Simulation summary

Within HSE06, Mg2Pd3Sb (space group No. 164) (under biaxial strain of +2.4% in the (0001) plane, other dimensions fixed) is found to have a calculated bandgap energy of 0.00 eV.
Ag2ZnSn (space group No. 65) was studied in PBEsol, where its density of electronic states g(E) within roughly 0.2 eV on either side of the Fermi level equals 0.323 states/eV per atom, its Voigt–Reuss–Hill shear modulus equals 12.03 GPa, its VRH Young's modulus equals 34.50 GPa, its Poisson's ratio (Hill) equals 0.434, its polycrystalline P-wave velocity equals 3.354 km/s and its vt (polycrystal) equals 1.148 km/s.
Within HSE12+SOC, NiAuAl2 (space group No. 156) is found to have a mean atomic volume of 14.8 Å3/atom.
Within SevenNet-0 (machine-learned potential), Ba3Ga2O6 (space group No. 139) is found to have a Voigt–Reuss–Hill shear modulus of 42.63 GPa, a VRH Young's modulus of 111.6 GPa, an elastic stiffness c11 of 134.3 GPa, an elastic stiffness c12 of 101.6 GPa, an elastic stiffness c13 of 59.08 GPa and an elastic stiffness c33 of 170.8 GPa.
Within PET-MAD-S 1.6 (machine-learned potential), Ca2AuO2Cl (space group R-3m) is found to have a bulk modulus B0 of 63 GPa.
Within r²SCAN, GeSn2 (space group No. 156) is found to have a lattice parameter a of 4.447 Å, a c-axis lattice parameter of 21.84 Å, a theoretical density of 5.506 g/cm3, a mean nearest-neighbor separation of 2.683 Å, a minimum first-shell distance around Sn of 2.651 Å and a largest Sn–ligand distance in the first coordination shell of 2.839 Å.
Within r2SCAN0, Ga3NAs2 (space group No. 119) is found to have a calculated direct gap Eg,dir of 1.088 eV.
ScHf4Ti (space group No. 38) ((100) in-plane biaxial strain of -2.4%) was studied in PET-OMat-S (machine-learned potential), where its lowest optical-branch frequency at the BZ center (negative for an imaginary mode) equals 83.37 cm-1.